DFT results

compound & case & theory & remark & result \\
\hline
the reaction Ru(C6H6)(chd)* → Ru(cyclo[CH2CHCHCHCHCH])(C6H6)* + H* on Al/Ru-terminated RuAl(110) & chd: 1,3-cyclohexadiene & RPBE//rev-vdW-DF2 & the barrier may be too low, as DFT didn't follow the whole path & energy of the transition state relative to the gas-phase reactant 0.93 eV \\
HCOOH(ads) → CHOH(ads) + O(ads) on Mo(110) at a C₆H₆ precoverage of 1.7 nm⁻² & 1.75 nm² cell & RPBE//rev-vdW-DF2 & the barrier may be too high, as the path starts above the reactants' lowest state; any barrier to entering the layer is left out & energy of the transition state relative to the gas-phase reactant -0.17 eV \\
reaction H2* → 2 H* on Al-terminated γ-TiAl(110) precovered with 13.9 N per nm² & 1.37 nm² cell & RPBE//rev-vdW-DF2 & the layer has a lower arrangement that the search missed; the surface itself rearranges; counts from the reactant's rearranged layer; the top may be too high, as its layer is in a higher form than the reactant's; may include a further rebuilding of the surface; a lower path may have been missed & energy of the transition state relative to the gas-phase reactant 0.11 eV \\
Rh(CH₂CHCH₂)₃(ads) → Rh(CH₂CHCH₂)₂(CH₂CHCH)(ads) + H(ads) on Rh(211) at a NH precoverage of 7.9 nm⁻² & 1.78 nm² cell & rev-vdW-DF2 & this method missed its lab check on clean surfaces' barriers; the layer rearranges into a higher form than its reference, and a lower one may exist; the barrier may be too low, as DFT didn't follow the whole path & energy of the transition state relative to the gas-phase reactant -0.59 eV \\
reaction Si2Cl6* → SiCl2SiCl3* + Cl* on Si-terminated C54-TiSi2(111) precovered with 3.3 (Cp) per nm² & 1.82 nm² cell & RPBE//rev-vdW-DF2 & the barrier may be too high, as the path starts above the reactants' lowest state; the barrier may be too low, as DFT didn't follow the whole path & energy of the transition state relative to the gas-phase reactant 2.58 eV \\
reaction Ru(MeCp)2* → Ru(MeCp)* + (MeCp)* on Ru(0001) precovered with 7.5 CO per nm² & 1.59 nm² cell & optB88-vdW//rev-vdW-DF2 & the same calculation in rev-vdW-DF2 missed its lab check on clean surfaces' barriers; any barrier to entering the layer is left out & energy of the transition state relative to the gas-phase reactant -0.20 eV \\
the reaction HCOOH* → HCOO* + H* on Ir(111) precovered with 2.9 PF3 per nm² & 1.03 nm² cell & RPBE//rev-vdW-DF2 & any barrier to entering the layer is left out & energy of the transition state relative to the gas-phase reactant 0.50 eV \\
surface reaction AlI₃(ads) → AlI₂(ads) + I(ads) on Al₃Sc(111) (Al/Sc termination, Al precoverage 16.4 nm⁻²) & 1.16 nm² cell & r2SCAN+rVV10//rev-vdW-DF2 & the same calculation in rev-vdW-DF2 missed its lab check on clean surfaces' barriers; the surface itself rearranges; counts from the reactant's rearranged layer & energy of the transition state relative to the gas-phase reactant -2.00 eV; energy of the transition state less that on the clean surface, both relative to the gas 0.35 eV \\
reaction CH₃CHCH₂* → CH₂CHCH₂* + H* on Ni-terminated δ-Ni₂Si(100) (axes b < a < c) precovered with 13.4 Si per nm² & 1.05 nm² cell & RPBE//rev-vdW-DF2 & the barrier may be too high, as the path starts above the reactants' lowest state; the surface itself rearranges & energy of the transition state relative to the gas-phase reactant 0.38 eV; energy of the transition state less that on the clean surface, both relative to the gas 0.18 eV \\
the reaction Cu(P(CH3)3)(Cp)* → Cu(cyclo[CCHCHCHCH])(P(CH3)3)* + H* on Al-terminated θ-CuAl2(001) precovered with 3.3 (Cp) per nm² & 1.83 nm² cell & RPBE//rev-vdW-DF2 & the surface itself rearranges; the layer rearranges into a higher form than its reference, and a lower one may exist; the search may have missed a lower arrangement of the layer; any barrier to entering the layer is left out & energy of the transition state relative to the gas-phase reactant 2.79 eV \\
SiH₃N(CH₃)₂(ad) → SiH₂N(CH₃)₂(ad) + H(ad) on Ni/Si-terminated NiSi(111) precovered with CO at 8.6 × 10¹⁴ cm⁻² & 1.16 nm² cell & optB88-vdW//rev-vdW-DF2 & the same calculation in rev-vdW-DF2 missed its lab check on clean surfaces' barriers; the barrier may be too high, as the path starts above the reactants' lowest state; the surface itself rearranges; the layer rearranges into a higher form than its reference, and a lower one may exist & energy of the transition state relative to the gas-phase reactant 0.37 eV \\
adsorbed SiH₃N(CH₃)₂ splitting into adsorbed N(CH₃)₂ and adsorbed SiH₃ on the Si-terminated (101̄2) facet of NbSi₂, precovered with 7.8 CH₃ nm⁻² & 1.53 nm² cell & rev-vdW-DF2 & this method missed its lab check on clean surfaces' barriers; the saddle has no imaginary mode on a rigid slab; the surface itself rearranges; the layer rearranges into a higher form than its reference, and a lower one may exist; may include a further rebuilding of the surface & energy of the transition state relative to the gas-phase reactant 1.08 eV \\
the reaction Si2H6* → SiH3SiH2* + H* on Si-terminated tetragonal MoSi2(112) precovered with 16.9 F per nm² & 1.24 nm² cell & r2SCAN+rVV10//rev-vdW-DF2 & the same calculation in rev-vdW-DF2 missed its lab check on clean surfaces' barriers; the layer has a lower arrangement that the search missed; the surface itself rearranges; the layer rearranges into a higher form than its reference, and a lower one may exist; may include a further rebuilding of the surface & energy of the transition state relative to the gas-phase reactant 0.79 eV; energy of the transition state less that on the clean surface, both relative to the gas 0.74 eV \\
the reaction SiBr4* → SiBr3* + Br* on Si-terminated Mo5Si3(110) & - & RPBE//rev-vdW-DF2 & - & energy of the transition state relative to the gas-phase reactant 0.77 eV \\
Ta(CH₃)₃Cl₂(ads) → Ta(CH₃)₃Cl(ads) + Cl(ads) on Al-terminated Al₃Ta(110) at an Cl precoverage of 7.2 nm⁻² & 1.4 nm² cell & RPBE//rev-vdW-DF2 & the layer has a lower arrangement that the search missed; the barrier may be far too high, as the path may not begin at the reactant's lowest pose; the surface itself rearranges; counts from the reactant's rearranged layer; may include a further rebuilding of the surface; only an estimate, as no saddle converged & energy of the transition state relative to the gas-phase reactant 1.66 eV \\
reaction Co(CH₂CHCH₂)(CO)₃* → Co(CO)₃* + CH₂CHCH₂* on the Co/Si termination of CoSi(100) precovered by Cl at 6.4 per nm² & 1.56 nm² cell & RPBE//rev-vdW-DF2 & the surface itself rearranges; the layer rearranges into a higher form than its reference, and a lower one may exist; only an estimate, as no saddle converged & energy of the transition state relative to the gas-phase reactant 3.96 eV; energy of the transition state less that on the clean surface, both relative to the gas 3.04 eV \\
SiF₃CH₃* → SiF₂CH₃* + F* on Co/Si-terminated CoSi₂(110) & - & RPBE//rev-vdW-DF2 & - & energy of the transition state relative to the gas-phase reactant 1.52 eV \\
AlCl₃(ad) → AlCl₂(ad) + Cl(ad) on Al/Ni-terminated NiAl(110) precovered with CO at 8.5 × 10¹⁴ cm⁻² & 0.94 nm² cell & r2SCAN+rVV10//rev-vdW-DF2 & the same calculation in rev-vdW-DF2 missed its lab check on clean surfaces' barriers; the barrier may be too high, as the path starts above the reactants' lowest state; the saddle has no imaginary mode on a rigid slab; any barrier to entering the layer is left out & energy of the transition state relative to the gas-phase reactant -0.26 eV \\
the reaction AlI3* → AlI2* + I* on Al/Ir-terminated IrAl(110) precovered with 7.8 Cl per nm² & 1.02 nm² cell & rev-vdW-DF2 & this method missed its lab check on clean surfaces' barriers; the barrier may be too high, as the path starts above the reactants' lowest state; any barrier to entering the layer is left out; the saddle is mainly another motion than the bond's breaking & energy of the transition state relative to the gas-phase reactant -0.25 eV \\
splitting of surface-bound MoO₂Br₂ into adsorbed MoO₂Br and one bromine adatom on the silicon-terminated (110) face of Mo₃Si precovered with 14.8 hydrogen atoms per square nanometer & 1.35 nm² cell & RPBE//rev-vdW-DF2 & the barrier may be too high, as the path starts above the reactants' lowest state; the layer rearranges into a higher form than its reference, and a lower one may exist & energy of the transition state relative to the gas-phase reactant 0.17 eV; energy of the transition state less that on the clean surface, both relative to the gas 1.23 eV \\